formula  symmetry  case  method  remark  result
Cd1 Mg1 P4 Si2  I-4, #82  biaxial ε_∥ = -1.2%, (001) plane  PET-MAD-S 1.6 (machine-learned potential)  -  energy relative to the unstrained structure 1.781 meV atom⁻¹; avg. in-plane stress (+ = tension) -1.164 GPa
Ag3 Ba2 Li1 Y2  I4mm, #107  under uniaxial strain of -1.5% in the [001] direction  MACE-MPA-0 (machine-learned potential)  -  energy relative to the unstrained structure 0.969 meV atom⁻¹; stress along the uniaxial loading direction (positive for tension) -0.719 GPa
HfNiRhIn  F-43m  -  SevenNet-0 (machine-learned potential)  without LO-TO splitting  highest optical phonon frequency at Γ 152 cm⁻¹
Ag1 Ca1 I1 Se1  R-3m, #166  -  PET-OMat-S+D3(BJ) (machine-learned potential)  -  single-crystal elastic constant C44 11.25 GPa; polycrystalline Poisson's ratio ν (Hill average) 0.297
Mg4SiGeO8  F-43m  -  DD-r2SCANH  -  computed VBM–CBM gap 7.96 eV
Au1 Nb6 Rh1  Pm-3, #200  -  HSE06  -  computed VBM–CBM gap 0.00 eV
Ga3 La1 Ni1  I4mm, #107  -  LAK  -  mean atomic volume 19.6 Å³/atom
Al2 Hf2 O7  C2/m, #12  -  HSE06  -  computed VBM–CBM gap 5.39 eV
Ba2 Bi2 O2 S3  C2/m, #12  biaxial ε_∥ = -1.5%, (100) plane  r2SCAN  -  wavenumber of the lowest-lying optical phonon at the Brillouin zone centre (negative if imaginary) 46.24 cm⁻¹; mean clamped-ion dielectric constant 6.879; directionally averaged long-wavelength refractive index 2.623
Ag2 Cl6 Hf1  R-3, #148  -  r2SCAN  -  mean atomic volume 25.1 Å³/atom
WMo2AlN4  P3m1  -  PET-OMAD-S (machine-learned potential)  without LO-TO splitting  highest optical phonon frequency at Γ 932 cm⁻¹
Ga3Al2BP6  P3m1  -  HSE06  -  computed minimum direct band gap 1.502 eV